Simulation summary

Br substituting for S (next to 3 Cd and 1 Mg) in MgCd2S2Se in Cm (under -2.4% of biaxial strain in the (11-20) plane (on the ordered crystal's own axes), 1 in 8) was studied in DFT-PBE (remark: doubtful: it includes the strain energy of another functional's geometry), where its substitution energy E_sub equals 1.1 eV.
Ga substituting for Si (next to 4 Ge) in Ge2Si3 in C2/m (1 in 18) was studied in MS2 (remark: doubtful: it includes the strain energy of another functional's geometry), where its substitution energy E_sub equals 0.5 eV.
Within DFT-PBE, Sn_{In} in In2Ga4P3Sb3 in Pmm2, No. 25 (1 in 4) (remark: doubtful: it includes the strain energy of another functional's geometry) is found to have a substitution energy E_sub of 0.7 eV.
Ag_{Hg} (next to 1 S and 3 Te) in ordered HgS0.5Te0.5 in P3m1, No. 156 (1 in 18) was studied in DFT-PBEsol, where its substitution energy E_sub equals 0.3 eV.
Within MACE-MPA-0+D3(BJ) (machine-learned potential), P_{Se} in ordered SnS1.5Se0.5 in P3m1, No. 156 (1 in 4) is found to have a substitution energy E_sub of 1.6 eV.
Within MACE-MPA-0 (machine-learned potential), Cl_{Se} in Cu3VSe4 in P-43m, No. 215 (1 in 16) is found to have a substitution energy E_sub of -0.1 eV.
Si substituting for Ga in In2AlGaAsSb3 in Amm2 (1 in 4) was studied in PET-OMAD-S (machine-learned potential), where its substitution energy E_sub equals 0.9 eV.
Hf_{Ti} (site 2 of 2) in Ti2IrPtSi4 in Pm, No. 6 (1 in 8) was studied in DFT-PBE (remark: doubtful: it includes the strain energy of another functional's geometry), where its substitution energy E_sub equals 0.3 eV.
Within SCAN, As_{Ge} (next to 1 Ge and 3 Sn) in ordered Ge0.75Sn0.25 in P3m1, No. 156 (1 in 27) (remark: doubtful: it includes the strain energy of another functional's geometry) is found to have a substitution energy E_sub of 0.1 eV.
Sb substituting for Sn in SnGe5Si2 in P3m1 (1 in 4) was studied in PET-OMAD-S (machine-learned potential), where its substitution energy E_sub equals 0.3 eV.
Within revTPSS, Ti_{Nb} in VTaNbC3 in P3m1, No. 156 (1 in 4) (remark: doubtful: it includes the strain energy of another functional's geometry) is found to have a substitution energy E_sub of -0.9 eV.
C_{P} in InP in I-4m2, No. 119 (under -1.5% of biaxial strain in the (001) plane, 1 in 16) was studied in DFT-PBE (remark: doubtful), where its substitution energy E_sub equals 3.1 eV.
Se_{Te} in HfSiTe in P4/nmm, No. 129 (1 in 8) was studied in r²SCAN+D3(BJ), where its substitution energy E_sub equals -0.9 eV.
Within DFT-PBEsol, As_{Si} (site 1 of 5) in W3GeSi5 in Cm, No. 8 (1 in 15) is found to have a substitution energy E_sub of 1.2 eV.
C_{N} in Zr2N in P42/mnm, No. 136 (1 in 8) was studied in DFT-PBE (remark: doubtful: it includes the strain energy of another functional's geometry), where its substitution energy E_sub equals 1.9 eV.
Within PET-OMAD-S (machine-learned potential), Ta_{Nb} in NbO in Pm-3m, No. 221 (1 in 12) is found to have a substitution energy E_sub of 0.0 eV.